Calculated properties

zinc blende Al0.67Sc0.33N with Ca on 2.08% of the cation sites and Si on 2.08% of the cation sites, stress-free, one quasi-random Al30Sc16SiCaN48 cell by DFT-r2SCAN (remark: not checked against measurements) -> energy above the wurtzite phase 108.3 meV per formula unit
layered hexagonal BeO doped with 25 cat% Mg, held flat, σ = 0, single SQS configuration, Be₃₆Mg₁₂O₄₈ by DFT (LDA) (remark: not checked against measurements) -> energy above the wurtzite phase 251.6 meV per formula unit
(Zn, Sn)-codoped GaN in the rocksalt structure (12.5% and 12.5% of cation sites, respectively), σ = 0, single SQS configuration, Ga₃₆Zn₆Sn₆N₄₈ by HSE06 on r²SCAN+rVV10 geometries (remark: the same calculation in r2SCAN+rVV10 missed its lab check) -> energy above the wurtzite phase 793.8 meV per formula unit
Zn-Ge codoped zincblende AlN with 12.5% and 12.5% of the cations replaced, respectively, σ = 0, single SQS configuration, Al₃₆Zn₆Ge₆N₄₈ by HSE06 on r²SCAN+rVV10 geometries (remark: not checked against measurements) -> energy above the wurtzite phase -1.9 meV per formula unit
zinc blende AlN with Mg on 8.33% of the cation sites and V on 4.17% of the cation sites, stress-free, one quasi-random Al42Mg4V2N48 cell by HSE06 on r²SCAN+rVV10 geometries (remark: not checked against measurements) -> energy above the wurtzite phase 96.1 meV per formula unit
GaN, layered hexagonal, buckling suppressed by constraint, cation-site dopants Mg (25%) and W (8.33%), σ = 0, single SQS configuration, Ga₃₂Mg₁₂W₄N₄₈ by HSE06 on r²SCAN+rVV10 geometries (remark: not checked against measurements) -> energy above the wurtzite phase 267.9 meV per formula unit
calcium-doped ZnS, rocksalt phase, doping level 25% of cation sites, σ = 0, single SQS configuration, Zn₃₆Ca₁₂S₄₈ by HSE06 on r²SCAN+rVV10 geometries (remark: the same calculation in r2SCAN+rVV10 missed its lab check) -> energy above the wurtzite phase 290.3 meV per formula unit
rocksalt (RS) Al₀.₇₅Sc₀.₂₅N supercell with substitutional doping of 4.17 Hf per 100 cations and 4.17 C per 100 anions, σ = 0, single SQS configuration, Al₃₄Sc₁₂Hf₂C₂N₄₆ by DFT-PBEsol (remark: the same calculation in r2SCAN+rVV10 missed its lab check) -> energy above the wurtzite phase 73.4 meV per formula unit